First-principles data

Compound, Functional, Remark, Energy of the substitutional Si above the most stable state of Si there [eV], Energy of the pair of substitutional Si and a vacancy on Ir sites above the most stable state of Si there [eV]
silicon diffusion in the Ir lattice, RPBE, the same calculation in r2SCAN missed its lab check, 0.00, 1.41